We ran ωB97M(2)//PBE0-D3(BJ) on the gas-phase reaction Sc(SMe)3 → Sc(SMe)2 + SMe (remark: not checked against measurements) and found that its BDE_298 is 365.3 kJ/mol.
We ran ωB97M-V//PBE0-D3(BJ) on the gas-phase reaction YCp2Et → YCp2 + Et (remark: not checked against measurements) and found that its BDE_298 is 285.9 kJ/mol, its G(products) − G(reactants) at 298 K and 1 bar is 231 kJ/mol, its G(products) − G(reactants) at 500 K and 1 bar is 192 kJ/mol and its G(products) − G(reactants) at 700 K and 1 bar is 155 kJ/mol.
We ran ωB97M-V//PBE0-D3(BJ) on the gas-phase reaction SiH3(nBu) → SiH3 + nBu and found that its BDE_298 is 360.5 kJ/mol, its G(products) − G(reactants) at 298 K and 1 bar is 307 kJ/mol, its G(products) − G(reactants) at 500 K and 1 bar is 271 kJ/mol and its G(products) − G(reactants) at 700 K and 1 bar is 234 kJ/mol.
We ran r2SCAN-D4//PBE0-D3(BJ) on the gas-phase reaction Hf(OMe)4(AsH3) → Hf(OMe)4 + AsH3 (remark: not checked against measurements) and found that its BDE_298 is 9.8 kJ/mol.
We ran CCSD(T)//PBE0-D3(BJ) on the gas-phase reaction CFCl3 → CCl3 + F and found that its BDE_298 is 436.0 kJ/mol.
We ran PBE0-D3(BJ) on the gas-phase reaction AlMe2Cl(NH2Me) → AlMe2Cl + MeNH2 (remark: this method missed its lab check) and found that its BDE_298 is 128.6 kJ/mol and its entropy change of the reaction at 298 K and 1 bar is 164 J/(mol K).
When the gas-phase reaction IrF4 → IrF3 + F is calculated with ωB97M-V//PBE0-D3(BJ) (remark: not checked against measurements), the BDE_298 is 372.7 kJ/mol, the G(products) − G(reactants) at 298 K and 1 bar is 328 kJ/mol, the G(products) − G(reactants) at 500 K and 1 bar is 297 kJ/mol and the G(products) − G(reactants) at 700 K and 1 bar is 267 kJ/mol.
We ran PBE0-D3(BJ) on the gas-phase reaction Sn(hmds)2 → Sn(hmds) + hmds (hmds: bis(trimethylsilyl)amido) (remark: not checked against measurements) and found that its BDE_298 is 317.5 kJ/mol and its entropy change of the reaction at 298 K and 1 bar is 245 J/(mol K).
We ran CCSD(T)//PBE0-D3(BJ) on the gas-phase reaction SiH3(CH2tBu) → SiH3 + CH2tBu and found that its BDE_298 is 353.6 kJ/mol.
We ran r2SCAN-D4//PBE0-D3(BJ) on the gas-phase reaction BF3(thf) → BF3 + THF (thf: tetrahydrofuran) (remark: this method missed its lab check) and found that its BDE_298 is 72.6 kJ/mol.
When the gas-phase reaction WI → W + I is calculated with ωB97M-V//PBE0-D3(BJ) (remark: a ground state's spin is unsure), the BDE_298 is 270.4 kJ/mol, the G(products) − G(reactants) at 298 K and 1 bar is 245 kJ/mol, the G(products) − G(reactants) at 500 K and 1 bar is 227 kJ/mol and the G(products) − G(reactants) at 700 K and 1 bar is 209 kJ/mol.
When the gas-phase reaction Ru(thd)3 → Ru(thd)2 + thd (thd: 2,2,6,6-tetramethyl-3,5-heptanedionato) is calculated with PBE0-D3(BJ) (remark: not checked against measurements), the BDE_298 is 331.1 kJ/mol and the entropy change of the reaction at 298 K and 1 bar is 249 J/(mol K).
We ran CCSD(T)//PBE0-D3(BJ) on the gas-phase reaction TaMeCl4 → TaCl4 + Me and found that its BDE_298 is 226.0 kJ/mol.
When the gas-phase reaction YCp2Cl → YCp2 + Cl is calculated with r2SCAN-D4//PBE0-D3(BJ) (remark: not checked against measurements), the BDE_298 is 534.6 kJ/mol.
When the gas-phase reaction AlCl2(NH2) → AlCl2 + NH2 is calculated with PBE0-D3(BJ) (remark: not checked against measurements), the BDE_298 is 428.6 kJ/mol and the entropy change of the reaction at 298 K and 1 bar is 162 J/(mol K).
We ran r2SCAN-D4//PBE0-D3(BJ) on the gas-phase reaction SnCl3(OSiMe3) → SnCl3 + OSiMe3 (remark: not checked against measurements) and found that its BDE_298 is 352.3 kJ/mol.